Compound; Symmetry; Case; Functional; Remark; Result
M'-LuTaO4; P2/c; -; DFT-r2SCAN; -; "onset of strong absorption (10 per μm) 5.077 eV; reflectance at 589 nm 14.07 %; refractive index at 589 nm 2.201; extinction coefficient at 589 nm 0.000; refractive index at 193 nm 2.494; extinction coefficient at 193 nm 0.954"
SiC₂N₄; Pn3̄m; +3.6% biaxial strain in the (111) plane; DFT-PBEsol; -; volume 20.6 Å³/atom
wolframite indium orthoniobate; -; -1% biaxial strain in the (001) plane; HSE06+BSE; -; "binding energy of the lowest direct exciton 0.585 eV; energy of the lowest bright exciton 4.581 eV; refractive index at 589 nm with excitons 2.302"
Ba₃Au₂P₄; C2/m; -; rev-vdW-DF2; doubtful; density of states within about 0.2 eV of the Fermi level 0.337 states/eV per atom